First-principles data

Q: What does DFT-r2SCAN give for the Mg_B–O_N center in hexagonal boron nitride (at the measured lattice, charge 0) (remark: such values missed their lab check)?
A: The initial-state N 1s BE shift vs. pristine bulk (one atom, 1.9 Å from defect center) is -2.37 eV, the initial-state N 1s BE shift vs. pristine bulk (one atom, 2.0 Å from defect center) is -2.36 eV, the N 1s binding-energy shift from the defect-free crystal in the initial-state approximation (average of 2 atoms 2.7 Å from the defect center) is 0.12 eV, the initial-state N 1s BE shift vs. pristine bulk (one atom, 3.0 Å from defect center) is 1.15 eV and the N 1s binding-energy shift from the defect-free crystal in the initial-state approximation (average of 2 atoms 3.4 Å from the defect center) is 0.21 eV.